Calculated properties

Compound	Symmetry	Method	Result
Ra3TiTa2O9	P-1	r2SCAN+U	size of the spin moment per titanium atom with spin-orbit interaction included 1.20 μB
CsZr2Cl7	P21/m	r2SCAN+rVV10	abs(CQ) for Zr 31.6 MHz; Zr NQR frequency ν_NQR (highest line) 9.09 MHz
PrPd2Si2	I4/mmm	r²SCAN	reflectance (λ = 450 nm) 34 %; reflectance (λ = 550 nm) 48 %; reflectance (λ = 633 nm) 54 %; reflectance (λ = 650 nm) 56 %
Ni2AsSe3	P-3m1	r2SCAN+rVV10	unscreened Drude plasma frequency ħω_p 4.51 eV; lowest of the three principal unscreened plasma energies 3.53 eV; lowest plasmon energy ħω_pl 20.96 eV; −Re(ε)/Im(ε) at a wavelength of 633 nm 0.30; αs (opaque sample) 34 %; visible light transmission (VLT) through a 10 nm film 21 %
LiVTeO6	P-31c	r²SCAN	ΔHf -1.76 eV per atom
La12Ir6Sn	Im-3	r²SCAN	theoretical electronic band gap Eg with SOC included 0.00 eV
ordered Rb0.75Na0.25Pb	Cmcm	r²SCAN	conduction-band effective mass along a 0.26 m_e; b-axis electron effective mass 0.29 m_e; electron effective mass along the c axis 0.36 m_e
ordered Rb0.5Na0.5I	R-3m	r2SCAN+rVV10	shortest Na–I bond length 3.26 angstrom; shortest Rb–I bond length 3.60 angstrom
NaCrF6	P-1	HSE	maximum magnitude of the atomic-sphere moment μ(Cr) 0.85 μB
RbTlFe2Br8	P-1	r2SCAN+U+rVV10	ΔHf -0.93 eV per atom
SmPuN2I	P21/m	r²SCAN	shortest Pu–N bond length 2.13 angstrom; shortest Sm–N bond length 2.32 angstrom; shortest Sm–I bond length 3.38 angstrom
LiSb4F13	I-4	HSE	theoretical electronic band gap 6.08 eV